MgZrCo4 (100) surface [#216] by r2SCAN meta-GGA -> surface energy γ 2.1 J/m²
Mg3Pt (100) surface [#221] by r2SCAN meta-GGA (remark: perhaps lowered by a distortion) -> surface energy γ 1.0 J/m²
Ca18Mg5PtO24 (11-1) surface [#2] by r2SCAN meta-GGA -> surface energy γ 1.3 J/m²
Ni7PdSi8 (20-1) surface [#2], spin polarization neglected by r2SCAN meta-GGA -> surface energy γ 1.8 J/m²
MnPdGe (211) surface [#46] by r2SCAN meta-GGA -> surface energy γ 1.2 J/m²
ZrIr2Zn (110) surface [#63] by r2SCAN meta-GGA -> surface energy γ 2.0 J/m²
Na2Ba3Ca5B6N12 (101) surface [#2] by r2SCAN meta-GGA (remark: may be polar) -> surface energy γ 0.9 J/m²
Y6MoSb2 [P-62m], (11-20) surface by r2SCAN meta-GGA -> surface energy γ 0.9 J/m²